Calculated properties

Formula & Space group & Functional & Re(ε) at 633 nm & Imaginary part of the relative permittivity at 633 nm \\
\hline
Ca-Ir-Zn compound CaIrZn4 & Pmma & r2SCAN & -11 & 17 \\
Sr-Pt-In compound SrPt3In2 & P6/mmm & r2SCAN & -9.0 & 13 \\